Compound & Space group & Method & Remark & Net magnetic moment [μB per atom] \\
\hline
TlRb$_2$BO$_3$ & P2$_1$3, no. 198 & r2SCAN & - & 0.00 \\
Tl$_2$Zr$_3$N$_2$ & R-3m, no. 166 & r2SCAN & - & 0.00 \\
AgCu$_4$Lu & F-43m, no. 216 & LDA & - & 0.00 \\
Ni$_2$Tl$_3$F$_7$ & Cmmm, no. 65 & r2SCAN+U+rVV10 & - & 0.00 \\
Ba3AgCdS3F3 & Pmmn & r2SCAN & - & 0.00 \\
CoVO4 & Cmcm & r2SCANh & - & 0.00 \\
PdCo$_2$O$_4$ & P-3m1, no. 164 & r2SCAN & the magnetic order is undecided & 0.00 \\
TiIn$_4$Se$_4$S$_4$ & R3m, no. 160 & r2SCAN+rVV10 & - & 0.00 \\
WRe3ON7H4 & Pm & r2SCAN+rVV10 & - & 0.00 \\
CdSe$_2$ & Pnnm, no. 58 & r2SCANh & - & 0.00 \\
Zn$_5$Pt$_8$Mg$_{12}$ & R3m, no. 160 & r2SCAN & - & 0.00 \\
Tl$_2$Sc$_5$B$_8$ & R-3m, no. 166 & r2SCAN+rVV10 & - & 0.00 \\
Ru$_2$YP$_2$ & I4/mmm, no. 139 & r2SCAN & - & 0.00 \\
TaTi$_2$La$_2$RbO$_{10}$ & P2$_1$/c, no. 14 & r2SCAN & - & 0.00 \\
Zn$_4$Au$_{12}$La$_4$Ba$_3$Cs & P6/mmm, no. 191 & r2SCAN & - & 0.00 \\
InMg$_2$AsTe$_2$ & P6$_3$mc, no. 186 & r2SCAN+rVV10 & - & 0.00 \\
WTi$_2$B$_6$ & P6/mmm, no. 191 & r2SCAN & - & 0.00 \\
TiHf$_3$ & P6$_3$/mmc, no. 194 & r2SCAN & - & 0.00 \\
Li2ScO2F & Pmmn & r2SCAN & - & 0.00 \\
Mo3Al6Si4 & P63/mmc & r2SCAN & - & 0.00 \\
BiIn2S4 & Imma & r2SCAN+rVV10 & - & 0.00 \\
Cu3NiTe8 & R-3 & r2SCAN & - & 0.06 \\
Cs9K3B24O40Br4 & R3m & PBE0 & - & 0.00 \\
Cu$_2$SrLi$_2$N$_2$ & P4/mbm, no. 127 & r2SCAN & - & 0.00 \\